Computed values

compound & space group & system & theory & result \\
\hline
(010)-oriented PdSeS surface & Pca2$_1$, orthorhombic & 11.4 Å thick layer & DFT (PBEsol) & mean nearest-neighbour distance 2.276 Å; distance between the top and bottom atomic planes of the slab 9.457 Å; minimum atomic pair distance r$_{min}$ 2.215 Å \\
(11$\bar{2}$0)-oriented Cd$_2$Zn$_3$S$_5$ surface & R3m, rhombohedral & 6.0 Å thick layer & DFT (PBE) & mean nearest-neighbour distance 2.362 Å; distance between the top and bottom atomic planes of the slab 4.541 Å; minimum atomic pair distance r$_{min}$ 2.267 Å \\
wurtzite InN & P63mc & (11-20) surface, 9.0 Å film & DFT (PBE) & mean nearest-neighbour distance 2.135 Å; distance between the top and bottom atomic planes of the slab 7.238 Å; minimum atomic pair distance r$_{min}$ 2.079 Å \\
TiS & P63/mmc & (10-10) surface, 8.3 Å film & DFT (PBEsol) & mean nearest-neighbour distance 2.377 Å; distance between the top and bottom atomic planes of the slab 7.442 Å; minimum atomic pair distance r$_{min}$ 2.319 Å \\
Ta$_2$TeS$_3$ & - & 2D sheet & DFT (PBEsol) & mean nearest-neighbour distance 2.502 Å; vertical distance between the top and bottom atoms 4.023 Å; unit-cell parameter a 6.693 Å; b 11.65 Å; average distance between S and its 3 nearest neighbours 2.452 Å; average distance between Te and its 3 nearest neighbours 2.801 Å \\
CsTlP2S6 & Imm2 & (100) surface, 14.2 Å film & DFT (PBEsol) & mean nearest-neighbour distance 2.288 Å; distance between the top and bottom atomic planes of the slab 13.65 Å; minimum atomic pair distance r$_{min}$ 1.966 Å \\
(110)-oriented fcc calcium surface & Fm$\bar{3}$m, cubic & 9.8 Å thick layer & DFT (PBE) & mean nearest-neighbour distance 3.860 Å; distance between the top and bottom atomic planes of the slab 7.701 Å; minimum atomic pair distance r$_{min}$ 3.851 Å \\
MoGe$_2$ (molybdenum digermanide) & Pnma, orthorhombic & (100)-oriented surface, 6.3 Å thick layer & DFT (PBEsol) & mean nearest-neighbour distance 2.567 Å; distance between the top and bottom atomic planes of the slab 5.332 Å; minimum atomic pair distance r$_{min}$ 2.549 Å \\
TaC (tantalum carbide) & - & (001) slab, roughly 9 Å in thickness, outermost Ta sites occupied by Zr & DFT (PBEsol) & mean nearest-neighbour distance 2.215 Å; vertical distance between the top and bottom atoms 6.769 Å; d$_{NN}$ between a substituted site and the rest of the film 2.209 Å \\
(010)-oriented CoNiGeSi surface & Pmc2$_1$, orthorhombic & 17.5 Å thick layer & DFT (PBEsol) & mean nearest-neighbour distance 2.274 Å; distance between the top and bottom atomic planes of the slab 16.15 Å; minimum atomic pair distance r$_{min}$ 2.222 Å \\
(100)-oriented In$_2$AlNSb$_2$ surface & I$\bar{4}$m2, tetragonal & 8.2 Å thick layer & DFT (PBEsol) & mean nearest-neighbour distance 2.398 Å; distance between the top and bottom atomic planes of the slab 6.986 Å; minimum atomic pair distance r$_{min}$ 2.107 Å \\
(100)-oriented TaMnSi$_4$ surface & C2/m, monoclinic & 11.7 Å thick layer & DFT (PBE) & mean nearest-neighbour distance 2.481 Å; distance between the top and bottom atomic planes of the slab 10.27 Å; minimum atomic pair distance r$_{min}$ 2.394 Å \\